First-principles data

| Formula | System | Method | Remark | Transition-state destabilization relative to the clean surface, both energies referenced to the gas (positive = less stable) [eV] |
|---|---|---|---|---|
| dissociation of adsorbed CH3CH2I into C2H5* and I* on Ru(0001) bearing 1.3 2,3-dimethyl-1,3-butadiene per nm² | 1.59 nm² cell, dmbd: 2,3-dimethylbutadiene | RPBE//rev-vdW-DF2 | the clean surface's cell may differ in width; further bonds break past the saddle | 0.25 |